First-principles data

We ran r2SCAN molecular dynamics on the recoil ejection of F from the surface of H-terminated Si0.5Ge0.5(100)-(2×1) (one H per dimer atom) after addition of 3.3 HF per nm² (single recoil event of 8.195 eV, outermost F knocked outward at 0° to the surface normal, 1 F-Si bond to the substrate, 1.22 nm² supercell at 0 K) and found that its F height change z(6.14 fs) − z(0) is 0.54 angstrom, its F height change z(13.36 fs) − z(0) is 1.06 angstrom, its F height change z(22.06 fs) − z(0) is 1.58 angstrom, its F height change z(31.06 fs) − z(0) is 2.01 angstrom, its F height change z(44.56 fs) − z(0) is 2.54 angstrom and its F height change z(59.56 fs) − z(0) is 3.03 angstrom.
We ran r2SCAN molecular dynamics on the recoil ejection of F from the surface of monoclinic HfO2(001) fluorinated with 7.6 bridging F/nm² (outermost F held by 2 F-Hf bonds to the surface, knocked at 50° to the outward normal with a random open azimuth, 13.85 eV recoil, single trajectory, 1.06 nm² slab cell, 0 K) and found that its F height change z(6.95 fs) − z(0) is 0.51 angstrom, its F height change z(14.51 fs) − z(0) is 1.01 angstrom, its F height change z(22.83 fs) − z(0) is 1.50 angstrom, its F height change z(32.76 fs) − z(0) is 2.04 angstrom, its F height change z(43.23 fs) − z(0) is 2.55 angstrom and its F height change z(54.14 fs) − z(0) is 3.03 angstrom.